Simulation summary

With HSE12, we obtain for AlMnLa3S7 in #173 (FM) a calculated bandgap energy of 3.12 eV. Calculations on CoTi in #221 (+2% (110) biaxial strain) with rev-vdW-DF2 yield a net magnetization of 0.32 μB per atom.